Simulation summary

The reaction SiMe3(NHSiMe3) → hmds* + H* (by N-H scission; SiMe3(NHSiMe3) = hexamethyldisilazane) on bare Ru(0001) slab (1.01 nm² cell) was studied in RPBE//r2SCAN+rVV10 (remark: not checked against measurements), where its adsorbed-product state energy with respect to the isolated reactants (with annealing of the surface) equals 1.94 eV.